First-principles data

Q: What does HSE06 give for Y3UBi4 (space group Pm-3m)?
A: The energy of formation is -1.0 eV/atom.

Task: estimate the SG4 result for Hf3TiPd2 (space group P4mm) (remark: doubtful: it includes the strain energy of another functional's geometry).
Answer: energy of formation -0.5 eV/atom

Q: What does GAM give for cubic sodium silver zirconium sulfide NaAg3ZrS4 (space group P-43m, cubic)?
A: The energy of formation is -0.6 eV/atom.

Task: estimate the LDA result for monoclinic As1 Ga2 In1 Sb2 (space group Cm, monoclinic) (remark: doubtful: it includes the strain energy of another functional's geometry).
Answer: energy of formation -0.1 eV/atom

Q: What does LDA give for VHf2Se2S4 (space group C2/m) (remark: doubtful: it includes the strain energy of another functional's geometry)?
A: The energy of formation is -1.3 eV/atom.

Q: What does SevenNet-0 (machine-learned potential) give for Ru2CoAl3 (space group P4/nmm)?
A: The energy of formation is -0.7 eV/atom.

Q: What does PBEsol give for trigonal Mo-Ru-Co compound MoRu5Co (space group P3m1, trigonal)?
A: The energy of formation is 0.1 eV/atom.

Q: What does SCAN+rVV10 give for cubic strontium hafnium oxide Sr6HfO8 (space group Fm-3m, cubic) (remark: doubtful: it includes the strain energy of another functional's geometry)?
A: The energy of formation is -3.3 eV/atom.

Experiment gives GeSe (Pnma) a formation enthalpy of -50.3 kJ/mol (298.15 K).
Q: What does optB88-vdW give for orthorhombic GeSe (germanium selenide) (space group Imm2, orthorhombic) (remark: doubtful: it includes the strain energy of another functional's geometry)?
A: The energy of formation is -0.2 eV/atom.

Task: estimate the PET-MAD-S 1.6 (machine-learned potential) result for LuB2C (space group Pbam).
Answer: energy of formation -0.7 eV/atom

When AuIn (phase not stated) is measured, the formation enthalpy is -10.8 kcal/mol (298.15 K).
Task: estimate the HSE06 result for hexagonal Au-In compound AuIn (space group P6_3/mmc, hexagonal) (remark: doubtful: it includes the strain energy of another functional's geometry).
Answer: energy of formation -0.2 eV/atom

Task: estimate the r2SCAN+SOC result for HgSnBi2 (space group Fm-3m) (remark: doubtful: it includes the strain energy of another functional's geometry).
Answer: energy of formation 0.2 eV/atom